Q: What does r2SCAN+rVV10 give for the reaction O-H* + Hf(MeCp)2Me(OMe) → O-Hf(MeCp)2(OMe)* + CH4 (Hf(MeCp)2Me(OMe) = methoxo(methyl)bis(methylcyclopentadienyl)hafnium) at a full inhibitor layer of acetic acid (bound by AcOH + OH* → C2H3O2* + H2O; 6.7 per nm²), less one molecule per cell, on OH-terminated amorphous HfO2 (6.7 OH nm⁻²) (1.19 nm² supercell) (remark: not checked against measurements; a surface atom is drawn up, over an unknown barrier; one patch of a glass that a learned potential made)?
A: The ΔE_rxn (separated reactants → adsorbed products) is -1.52 eV and the reaction energy from the separated reactants to the separated products is -1.33 eV.

Q: What does rev-vdW-DF2 give for the CH3C(CH2)(CH3)N* fragmentation step giving CH3C(CH3)N* + CH2* on an Mo(111) slab (remark: not checked against measurements)?
A: The energy of reaction with all species adsorbed separately is -0.10 eV.

Task: estimate the HSE06-D3(BJ)//r2SCAN+rVV10 result for the reaction O-H* + Ru(EtCp)(NC4H4) → O-Ru(EtCp)* + pyrrole (Ru(EtCp)(NC4H4) = (ethylcyclopentadienyl)(pyrrolyl)ruthenium) at a full inhibitor layer of acetic acid (bound by AcOH + OH* → C2H3O2* + H2O; 0.7 per nm²) on SiOCH model surface of methylated a-SiO2 (2.8 Si-CH3/nm², 1.4 OH/nm²) (1.45 nm² supercell) (remark: not checked against measurements; one patch of a glass that a learned potential made; the slab may have a lower form).
Answer: ΔE_rxn (separated reactants → adsorbed products) 0.53 eV and reaction energy from the separated reactants to the separated products 1.38 eV

Q: What does RPBE//rev-vdW-DF2 give for the reaction Al(CH3CH(CH2)CH3)2(N(CH3)2)* → Al(CH3CH(CH2)CH3)2* + N(CH3)2* on Al-terminated γ-TiAl(110) (remark: this method puts whole depositions too far uphill)?
A: The energy of reaction with all species adsorbed separately is -0.02 eV.